Computed values

compound	case	functional	remark	center-to-ligand d_min(W–Cl) [angstrom]	largest W–Cl separation between centre and ligand [angstrom]	distance between the tungsten and nitrogen atoms [angstrom]	minimum bond angle θ(Cl–W–Cl) [degrees]	maximum Cl-W-Cl angle [degrees]	θ_min(Cl–W–N) [degrees]
gaseous WCl5(NiPr2)⁺	doublet, cation of: pentachloro(diisopropylamido)tungsten	ωB97X-D3(BJ)	the ion is at best metastable	2.211	2.253	2.234	89	176	81